Computed values

BPSe4 in I-4, neutral Vac_P defect, 30-site supercell by LDA (remark: doubtful: the moment doesn't fit the electron count, so bands are partly filled on this k-mesh) -> total spin moment m_s of the cell 0.859 μB, largest atomic spin magnetic moment 0.133 μB
Cu2GeO3 in Cc by PBEsol -> formation energy from the elements -0.88 eV per atom
alpha-bismuth monoiodide in C2/m, Sn_Bi defect (site 2 of 4), 12.5% Sn substitution by r2SCAN+D3(BJ) -> unit-cell parameter a 14.53 Å, b-axis lattice constant 4.398 Å, lattice parameter c 20.35 Å, average distance from the dopant site to its 3 nearest neighbors 2.946 Å, atomic volume change ΔΩ/Ω_0 -0.159 %
ZrIrCuGa in F-43m by r2SCAN -> average DOS within approximately ±0.4 eV of the Fermi level 0.590 states/eV per atom
Si2GeSn in Ama2, neutral Vac_Si defect (next to 1 Ge and 3 Si), 32-atom cell, chemical potentials of the pure elements by vdW-DF3-opt2 (remark: doubtful: it includes the strain energy of another functional's geometry) -> defect formation enthalpy ΔH_f -0.48 eV
Zr3NbC2N2 in R-3m, (11-20) surface, 8.1 Å film by r2SCAN -> specific surface energy 3.07 J/m2
(110) Sc2AgGa surface in P4/mmm, 4.7 Å thick film by r2SCAN+SOC -> electron work function 3.84 eV
(100) ZrPd5Ag2 surface in I4/mmm, 10.1 Å thick film by EV93 -> average DOS within approximately ±0.2 eV of the Fermi level 0.303 states/eV per atom
NaInGe in F-43m, neutral Ge_i defect, 24-site supercell by r2SCAN -> average DOS within approximately ±0.4 eV of the Fermi level 0.197 states/eV per atom
Janus SnSSe in P3m1, neutral S vacancy, 27-atom cell, from the pure elements by r2SCAN+D3(BJ) (remark: doubtful: it includes the strain energy of another functional's geometry) -> defect formation enthalpy ΔH_f 2.07 eV
(010) Cs2K2OsO4 surface in C2/m, 6.4 Å thick film by HISS -> largest atomic spin magnetic moment 0.983 μB
HfTi3C2N2 in R-3m, neutral O_i defect, 32-site supercell by r2SCAN -> average DOS within approximately ±0.4 eV of the Fermi level 0.302 states/eV per atom